Computed values

We ran PBEsol on the Mn_Co defect in ScCoTiSi2 in C2/m (1/6 substitution) and found that its ΔE_sub is 0.75 eV.
We ran PBEsol on Zr substituting for W in hexagonal WC in P-6m2 (1 in 18) and found that its ΔE_sub is 1.11 eV.